formula & space group & system & theory & conduction band minimum below the vacuum level [eV] \\
\hline
MgAgCl3 & P21/m & (110) surface, 13.1 Å film & DFT (PBEsol) & 4.10 \\